Q: What does DFT (r2SCAN) give for Ce3PdPt2Sn3 (P-62m, #189)?
A: The NN Pd–Sn separation is 2.82 angstrom, the NN Pt–Sn separation is 2.91 angstrom and the NN Ce–Pt separation is 3.10 angstrom.

Q: What does DFT (r2SCAN) give for cobalt diphosphide (CoP2) (Pnnm, #58)?
A: The density of states at the Fermi level is 0.28 per eV per atom.

Task: estimate the r2SCAN+rVV10 result for rubidium tetrachloroaurate(III) (RbAuCl4) (C2/c, #15).
Answer: elastic modulus c46 -2.7 GPa

Q: What does r2SCAN+rVV10 give for C15H20N2O (Cc, #9)?
A: The Vzz(O) is 14.6 ×10²¹ V/m², the O quadrupolar asymmetry parameter ηQ is 0.57, the magnitude of e²qQ/h at the O site is 9.06 MHz and the highest nuclear quadrupole resonance frequency of oxygen is 2.58 MHz.

Q: What does hybrid DFT (HSE06) give for BaHf15O31 (P1, #1)?
A: The calculated band gap with SOC is 4.91 eV.

Q: What does DFT (r2SCAN) give for tetragonal BaO2 (I4/mmm)?
A: The G is 39.9 GPa, the elastic modulus (E) is 102 GPa, the Poisson ratio is 0.28, the crystallographic density Dx is 5.65 g/cm³, the incompressibility K is 77.1 GPa and the universal elastic anisotropy index is 0.38.
In the lab, BaO2 (I4/mmm) shows a density of 5.43 g/cm³ (tetragonal) and a bulk modulus of 105 GPa.

Task: estimate the hybrid DFT (HSE06) result for KAg2OsCl8 (P-1, #2).
Answer: calculated bandgap energy 0.56 eV

Task: estimate the DFT (r2SCAN) result for Co2SnGe (P21/c).
Answer: Co 3d electron count per atom (filled states) 8.0, barycentre of the filled part of the Co 3d band referenced to the Fermi energy -1.44 eV, Sn 5s electron count per atom (filled states) 1.4, barycentre of the filled part of the Sn 5s band referenced to the Fermi energy -7.37 eV, Sn 5p electron count per atom (filled states) 2.6 and barycentre of the filled part of the Sn 5p band referenced to the Fermi energy -3.41 eV

Task: estimate the DFT (r2SCAN) result for Hf2AuAl (P4/mmm, #123).
Answer: 400–700 nm absorption cross section per volume of a sphere in water in the small-particle limit 18 μm²/μm³ and 700–1350 nm absorption cross section per volume of a sphere in water in the small-particle limit 5.2 μm²/μm³

Q: What does DFT (r2SCAN) give for Pd5Ga2Ge (Pbam)?
A: The calculated bandgap energy is 0.00 eV.

Task: estimate the DFT (r2SCAN) result for ZrTi5 (P-62m, #189).
Answer: density of states at the Fermi level 0.93 per eV per atom

Task: estimate the r2SCAN+rVV10 result for Ra2HOAt (C2/m, #12).
Answer: energy offset between the first and second valence bands 0.17 eV

Q: What does DFT (r2SCAN) give for Sr3Pd3Si2 (Pnma, #62)?
A: The Drude plasma energy ħΩ_p is 1.92 eV, the Fermi velocity vF (rms) is 2.91 ×10⁵ m/s, the ρλ is 41.9 ×10⁻¹⁶ Ω m², the minimum unscreened plasma frequency is 1.75 eV, the largest principal plasma frequency is 2.01 eV and the ρ × λ (best axis) is 37.9 ×10⁻¹⁶ Ω m².

Task: estimate the DFT (r2SCAN) result for MnPt9In2 (P4/mmm).
Answer: Mn 3d PDOS at EF (states/eV/Mn atom) 0.36, Pt 5d PDOS at EF (states/eV/Pt atom) 0.90, In 5s PDOS at EF (states/eV/In atom) 0.17 and In 5p PDOS at EF (states/eV/In atom) 0.12

Task: estimate the DFT (r2SCAN) result for BaPtIn3 (I4mm).
Answer: reflectance dip wavelength 440 nm and reflectance at the dip 43 %

Q: What does DFT (r2SCAN) give for Mg2Pd6Te (P-62m)?
A: The CIE L* is 83, the CIE 1976 a* coordinate is -1, the yellowness (b*) is 12 and the chroma (C*ab) is 12.

Q: What does r2SCAN+rVV10 give for Ca3PBr3 (I4132, #214)?
A: The electron density-of-states effective mass is 1.1 m₀, the 300 K effective density of conduction-band states NC is 2.8e+19 cm^-3, the energy separation to the next conduction band is 0.00 eV, the effective mass (holes) is 11 m₀, the valence-band density-of-states effective mass is 9.0 m₀ and the valence band effective density of states Nv at room temperature is 6.8e+20 cm^-3.

Q: What does DFT (r2SCAN) give for La2CuZnO6 (R-3, #148)?
A: The magnitude of e²qQ/h at the Cu site is 1.18 MHz, the highest nuclear quadrupole resonance frequency of copper is 0.588 MHz, the Vzz(Zn) is 0.69 ×10²¹ V/m², the Zn quadrupolar asymmetry parameter ηQ is 0.00, the magnitude of e²qQ/h at the Zn site is 2.03 MHz and the highest nuclear quadrupole resonance frequency of zinc is 0.609 MHz.

Task: estimate the DFT (r2SCAN) result for HfZrTi (P63/mmc, #194).
Answer: imaginary dielectric function ε2 (interband only) at 3 eV 18 and imaginary dielectric function ε2 (interband only) at 5 eV 8.9

Q: What does r2SCAN+rVV10 give for BaCa2CdCl8 (P2/m, #10)?
A: The hole effective mass along a direction 4° from [101] is 3.2 m₀, the b-axis hole mass mh,b is 14 m₀ and the hole effective mass along a direction 5° from [10−1] is 18 m₀.

Task: estimate the r2SCAN+rVV10 result for RbPtNpS3 (Cmcm).
Answer: density of states at the Fermi level 0.28 per eV per atom

Task: estimate the r2SCAN+rVV10 result for AgIrTe4 (P2/m, #10).
Answer: elastic modulus c44 29.2 GPa, elastic modulus c55 26.7 GPa, elastic modulus c66 35.4 GPa, elastic modulus c15 3.2 GPa, elastic modulus c25 -17.3 GPa and elastic modulus c35 2.4 GPa

Q: What does DFT (r2SCAN) give for Ta2VRh9 (P4/mmm, #123)?
A: The interband ε2 averaged over 800–2500 nm is 43.

Task: estimate the DFT (r2SCAN) result for Mg3Ir2In3 (P-62m, #189).
Answer: reflectance at a wavelength of 450 nm 60 %, reflectance at a wavelength of 550 nm 65 %, reflectance at a wavelength of 633 nm 72 % and reflectance at a wavelength of 650 nm 73 %